First-principles data

An In atom (bonded to 6 O; 3.80 Å from the defect) at interstitial H (charge +1; as a hydroxyl; nearest metals Ga at 2.3 Å, Ga at 2.5 Å, In at 3.2 Å, Ga at 3.4 Å and In at 3.5 Å) in amorphous InGaZnO4 (cooled at 270 K/ps) was studied in LAK on r2SCAN geometries (remark: such values missed their lab check, which had only other elements; a learned potential made the glass; includes a lasting rearrangement of the glass), where its quadrupole coupling C_Q of ¹¹⁵In equals -139 MHz.